DFT results

Within HSE, BaBe2As2 (space group P-3m1) is found to have a calculated band gap of 0.58 eV.
ScI2Cl (space group C2/m) was studied in HSE, where its calculated band gap equals 3.07 eV.
Y3MoO6 (space group #148) was studied in r2SCAN+U, where its calculated band gap equals 3.35 eV.
Within HSE, TlSrPb2SnV3O12 (space group P-1) is found to have a calculated band gap of 3.31 eV.
ordered Sc2Se2.5S0.5 (space group #12) was studied in HSE, where its calculated band gap equals 0.41 eV.
BPH (space group #156) was studied in r²SCAN, where its calculated band gap equals 2.21 eV.
SiC (space group #55) was studied in HSE, where its calculated band gap equals 3.19 eV. When SiC (2H, P63mc) is measured, the band gap is 3.33 eV.
Within HSE, LiAgZn4Al2O8 (space group #7) is found to have a calculated band gap of 2.98 eV.
Within r²SCAN, Ba3BeO3(O2) (space group Pmma) is found to have a calculated band gap of 0.82 eV.
SrLaZnTaO6 (space group #7) was studied in HSE, where its calculated band gap equals 5.67 eV.
Within r²SCAN, Ni2GeSi (space group Pmmn) is found to have a calculated band gap of 0.00 eV.
Within HSE, Sm2Zr2O5SeS (space group #129) (remark: 4f levels left out) is found to have a calculated band gap of 2.66 eV.